Simulation summary

formula  space group  case  theory  remark  result
tetragonal Nb2Si  I4/mcm  (101) facet, 3.9 Å slab  TASK  -  workfunction 3.5 eV
tetragonal LaBiO2Te  I4mm  (100) facet, 8.1 Å slab  BEEF-vdW  doubtful: it includes the strain energy of another functional's geometry  E_surf 0.7 J m-2
In3As2Sb  Cmc21  (010) surface, 11.4 Å film  HISS+SOC  -  E_vac − E_CBM 4.0 eV
orthorhombic AgC4N3  Ima2  As_C (site 3 of 3), substituted fraction x = 1/32  r2SCAN+D3(BJ)  -  lattice constant a 7.928 angstrom; cell length b 9.736 angstrom; unit cell dimension c 6.269 angstrom; mean separation between the doped site and its nearest neighbour (NN) 1.701 angstrom; atomic volume change ΔΩ/Ω_0 0.853 %